| formula | case | method | remark | change on doping in the vacuum-level step (face with the higher vacuum level before doping minus face with the lower vacuum level before doping) [eV] |
|---|---|---|---|---|
| unsupported (101) nanosheet comprising 6 cationic layers of t-HfO₂ (P42/nmc) | indexed on a 3.6 × 3.6 × 5.2 Å cell, with 2 H2O taken up on each face, doped with 1 Al for Hf and 1 interstitial H per 45 Å² cell, dopants in the outermost cation layer at the face with the lower vacuum level before doping | LDA on r²SCAN+rVV10 geometries | not checked against measurements; the doped film is only metastable; sensitive to the arrangement of H | 0.30 |